{"formula": "beta-Si3N4", "case": "C at the N position, charge 0, spin 1/2, on the N site with 3 Si at a mean 1.73 Å, about C3h symmetry, nucleus: Si with 3 N at 1.73 to 1.74 Å and 1 C at 1.81 Å, 1.81 Å from the atom with the most spin, mean of 3 alike", "xc": "r2SCAN on HSE06 geometries", "remark": "the isotropic part lacks core polarization", "isotropic HFCC of ²⁹Si [MHz]": 37.6, "²⁹Si anisotropic HFCC A_aniso (A∥ = A_iso + 2A_aniso) [MHz]": -1.34}
{"formula": "SiO2/strained-Si0.75Ge0.25(001) (in-plane lattice constant of Si)", "case": "Ge atom (bonded to 2 Si at 2.43 to 2.45 Å and 1 Ge at 2.50 Å; 1.8 Å from the defect's centre; 5.9 Å into the Si0.75Ge0.25 from the interface) at a Si vacancy (charge -2; 4.8 Å into the Si0.75Ge0.25 from the interface) in a stack", "xc": "HSE06", "remark": "one small model of the interface; the alloy is an ordered stand-in", "net charge on Ge from ground-state IAO population analysis [e]": -0.23}
{"formula": "amorphous Al2O3 with 7.2 OH per nm²", "case": "N atom (bonded to H and 2 C) of intact adsorbed imidazole, coverage 0.90 per nm²", "xc": "HSE06 ΔSCF on r2SCAN+rVV10 geometries", "remark": "not checked against measurements; one small patch, and a learned potential made the glass; the surface is metastable, as it has a lower form", "core-level N 1s binding-energy shift (relative to N bonded to H and 2 C in gaseous imidazole) [eV]": 0.71}
{"formula": "reaction TiCl(NH2)(g) → TiCl(g) + NH2(g)", "xc": "r2SCAN-D4//ωB97X-D3(BJ)", "remark": "not checked against measurements", "bond cleavage energy at 0 K [eV]": 3.93}
{"formula": "O/Ru(10-10) with 17.4 O atoms nm⁻² adsorbed on the originally clean surface", "case": "reaction 1/2 O2(g) → O(surface), 0.92 nm² surface cell", "xc": "RPBE//r2SCAN+rVV10", "remark": "r2SCAN+rVV10 missed its lab check; a rebuilt layer, which a real surface needn't reach; r2SCAN+rVV10's magnetism here may be an artefact", "average reaction energy from zero to this coverage [eV]": -1.58, "mean energy change of the reaction on going from 13.1 nm⁻² to this coverage [eV]": -0.65}
{"formula": "amorphous InGaZnO4 quenched at 3 K/ps", "case": "Zn atom (bonded to 5 O at 1.96 to 2.30 Å), defect-free, melt-quenched sample 5", "xc": "r²SCAN", "remark": "such values missed their lab check; a learned potential made the glass; the sign means little, as η is near 1", "⁶⁷Zn NQCC (C_Q) [MHz]": -20.1, "electric field gradient asymmetry parameter": 0.99}
{"formula": "Ti at the Σ11 STGB (boundary plane (113), tilt axis [1-10]) in fcc Ir", "case": "1.17 solute atoms/nm²", "xc": "r²SCAN", "remark": "this method missed its lab check; the solute's site lies off the boundary plane", "segregation energy at the most stable site, relative to the most stable site in bulk Ir (negative = bound) [eV]": 0.00}
{"formula": "orthorhombic Ta3N5", "case": "Sb at the Ta position, 8f position, CN = 6 (N), average neighbour distance 2.09 Å", "xc": "HSE06", "stable dopant charge state q (the only one) [e]": 0.00}
{"formula": "gaseous TiOBr2", "case": "name: dibromooxotitanium", "xc": "binary-encounter-Bethe (BEB) theory on Hartree-Fock orbitals with an ωB97M-V threshold", "remark": "not checked against measurements; Hartree-Fock's electronic state may differ from DFT's", "rate coefficient for ionization by electron impact (Maxwell–Boltzmann distribution, k_BT_e = 2 eV) [m³/s]": 2.3e-16, "rate coefficient for ionization by electron impact (Maxwell–Boltzmann distribution, k_BT_e = 3 eV) [m³/s]": 2.2e-15, "rate coefficient for ionization by electron impact (Maxwell–Boltzmann distribution, k_BT_e = 5 eV) [m³/s]": 1.6e-14, "rate coefficient for ionization by electron impact (Maxwell–Boltzmann distribution, k_BT_e = 10 eV) [m³/s]": 8.5e-14}
{"formula": "gas-phase dissociative electron attachment e⁻ + Ru(PhEt) → Ru⁻ + PhEt", "case": "PhEt: ethylbenzene", "xc": "r2SCAN-D4//ωB97X-D3(BJ)", "remark": "not checked against measurements; an atom's spin-orbit lowering may be too small", "E_th (thermochemical, 0 K) [eV]": 1.09}
{"formula": "hydroxylated m-ZrO2(-111) surface (4.5 bridging OH/nm²)", "case": "reaction [C4H8O]H* + MoO2Cl2 → [C4H8O]MoOCl2(OH)* at a full inhibitor layer of butanal (bound by butanal + H* → C4H9O*; 3.0 per nm²), less one molecule per cell,, 1.33 nm² supercell, gas pressure 10 Pa", "xc": "transition-state theory on rev-vdW-DF2//r2SCAN+rVV10", "remark": "not checked against measurements; with estimated vibrations", "log10[k(400 °C)/s⁻¹] for the adsorbed precursor state reacting": -2.7}
{"formula": "tetragonal (P42/nmc) ZrO2 with Ge on 6.25% of the cation sites", "case": "clamped to the polar phase's (111) plane at 0% biaxial strain, in its own lowest orientation, one quasi-random Zr30Ge2O64 cell", "xc": "r2SCAN+rVV10", "mean Ge charge state from Bader partitioning, positive for electron loss [e]": 2.48, "mean Zr charge state from Bader partitioning, positive for electron loss [e]": 2.70, "mean O charge state from Bader partitioning, positive for electron loss [e]": -1.34}